formula	system	theory	remark	shortest bond length Si-Si [Å]	longest bond length Si-Si [Å]	bond length Si-Si (to the adsorbate) [Å]
H–Si(100)(2×1) with one Si–H bond per dimer atom	surface Si atom (bonded to 3 Si, and to Si of the adsorbate; level with the adsorbate-free surface's top heavy atom) beside the adsorbed product of the step Si-H* + SiH2I2 → Si-SiH2I* + HI, at a coverage of 0.85/nm²	r2SCAN+rVV10	the product may have lower forms	2.36	2.41	2.34